At the r2SCAN+SOC level, Pb substituting for Pt in RuPtNiAl3 [P4mm] (1 in 4) shows a substitution energy E_sub of 4.77 eV.
At the HSE level, Hf substituting for In (site 2 of 3) in Pt3In2 [P63/mmc] (1 in 16) shows a substitution energy E_sub of -1.02 eV.
According to HSE, a Ga substitutional on Al (GaAl) (site 2 of 2) in La12AgAl3 [P4/mmm, no. 123] (1 in 6) has a substitution energy E_sub of -0.27 eV.
At the PET-OMat-S (machine-learned potential) level, an In substitutional on Ge (InGe) in SrMg2Zn2Ge2 [R-3m, no. 166] (1 in 8) shows a substitution energy E_sub of 0.09 eV.
At the PET-MAD-S 1.6 (machine-learned potential) level, a Ge substitutional on Sn (GeSn) in Sc5Sn3 [P63/mcm, no. 193] (1 in 12) shows a substitution energy E_sub of -0.23 eV.
According to r²SCAN, an In substitutional on Al (InAl) in ordered Ga0.75Al0.25P [C2221, no. 20] (1 in 8) has a substitution energy E_sub of 0.91 eV.
According to GGA-PBEsol, Bi substituting for Si in PtSi2 [Pnnm] (1 in 16) has a substitution energy E_sub of 1.12 eV.
At the r2SCAN+rVV10+SOC level, an In substitutional on Zn (InZn) (next to 2 Pt and 1 Zn) in Y2PtZn3 [Pmm2, no. 25] (1 in 24) (remark: doubtful: it includes the strain energy of another functional's geometry) shows a substitution energy E_sub of 0.12 eV.
According to SevenNet-0 (machine-learned potential), a Re substitutional on W (ReW) in δ-tungsten mononitride (1 in 18) has a substitution energy E_sub of 0.99 eV.
According to GGA-PBEsol, a Sc substitutional on Ta (ScTa) in TaW4Mo [P21/m, no. 11] (1 in 4) has a substitution energy E_sub of 0.80 eV.
At the r²SCAN level, Sb substituting for Pt in Pt2AgSe4 [I41/amd] (1 in 8) shows a substitution energy E_sub of 0.95 eV.
At the HSE level, a Na substitutional on Hg (NaHg) in CuHg2GaSe4 [I-42m, no. 121] (1 in 8) (remark: doubtful: it includes the strain energy of another functional's geometry) shows a substitution energy E_sub of -0.39 eV.
According to r2SCAN+SOC, an Al substitutional on B (Al(B)) (site 1 of 3) in NbVMo2B4 [Amm2, no. 38] (1 in 12) (remark: doubtful: it includes the strain energy of another functional's geometry) has a substitution energy E_sub of 2.91 eV.
According to r²SCAN, O substituting for N (site 5 of 7) in Hf3Zr3NbN7 [Cm] (1 in 21) has a substitution energy E_sub of -0.95 eV.
According to r2SCAN+rVV10, a Ni substitutional on In (NiIn) (site 2 of 2) in 3R-indium monoselenide (1 in 14) (remark: doubtful: the run may have ended in a false, metastable or unconverged electronic or spin state) has a substitution energy E_sub of 2.13 eV.
According to WC, a Pb substitutional on vanadium (Pb(V)) in K2H2VOF5 [C2/c, no. 15] (1 in 4) (remark: doubtful: it includes the strain energy of another functional's geometry) has a substitution energy E_sub of 2.62 eV.
According to HSE, P substituting for C (next to 4 Hf and 2 Zr) in HfZr2C3 [I4/mmm] (1 in 15) (remark: doubtful: it includes the strain energy of another functional's geometry) has a substitution energy E_sub of -0.09 eV.
According to GGA-PBEsol, a Sc substitutional on Ba (ScBa) in Ba2LaRuO6 [P-1, no. 2] (1 in 6) (remark: not the ground state) has a substitution energy E_sub of -0.01 eV.
According to r2SCAN-L, a Sn substitutional on Nb (SnNb) (4-fold site) in Nb3Si2 [P4/mbm, no. 127] (1 in 18) has a substitution energy E_sub of 2.19 eV.
At the HSE level, a Hg substitutional on Ga (HgGa) in Ca4Ag2InGa [R-3m, no. 166] (1 in 4) shows a substitution energy E_sub of -0.34 eV.
At the N12 level, an In substitutional on Ga (InGa) in HfCuGaAl [Pmmm, no. 47] (1 in 8) (remark: doubtful: it includes the strain energy of another functional's geometry) shows a substitution energy E_sub of 0.96 eV.
At the optPBE-vdW level, a P substitutional on C (PC) in rock-salt thorium monocarbide [Fm-3m, no. 225] (1 in 16) shows a substitution energy E_sub of -1.77 eV.
At the HSE level, an As substitutional on S (AsS) in LiAgAl2S4 [I-4, no. 82] (1 in 16) shows a substitution energy E_sub of 2.69 eV.
At the r2SCAN+D3(BJ) level, a Nb substitutional on Ta (NbTa) (site 1 of 2) in 4Hb-tantalum(IV) sulfide (1 in 12) shows a substitution energy E_sub of 0.02 eV.
According to r2SCAN+SOC, a Li substitutional on Al (LiAl) in WAl12 [Im-3, no. 204] (1 in 48) (remark: doubtful: it includes the strain energy of another functional's geometry) has a substitution energy E_sub of 0.51 eV.
At the GGA-PBEsol level, Gd substituting for Sr in SrCuO2 [Cmcm] (1 in 8) shows a substitution energy E_sub of -1.46 eV.
At the TM level, Au substituting for Pd in SrPdSb [P63/mmc] (1 in 12) (remark: doubtful: it includes the strain energy of another functional's geometry) shows a substitution energy E_sub of 0.03 eV.
At the DFT-LDA level, a Sn substitutional on As (SnAs) in ZrPt5As [P4/mmm, no. 123] (1 in 4) (remark: doubtful: it includes the strain energy of another functional's geometry) shows a substitution energy E_sub of -0.30 eV.
At the r2SCAN+rVV10 level, a Na substitutional on Ca (NaCa) in CaAgRhH6 [F-43m, no. 216] (1 in 8) shows a substitution energy E_sub of 3.84 eV.
According to mBEEF, Po substituting for Te (site 2 of 2) in Sn6S2SeTe3 [C2/m] (1 in 9) (remark: doubtful: it includes the strain energy of another functional's geometry) has a substitution energy E_sub of 0.36 eV.
At the HSE level, a Cu substitutional on Ni (CuNi) in Ni2In3 [P-3m1, no. 164] (1 in 12) (remark: doubtful: it includes the strain energy of another functional's geometry) shows a substitution energy E_sub of 0.38 eV.
According to mBEEF, a P substitutional on As (PAs) (next to 3 Al and 1 In) in In2Al2AsSb3 [Cm, no. 8] (1 in 6) (remark: doubtful: it includes the strain energy of another functional's geometry) has a substitution energy E_sub of 0.22 eV.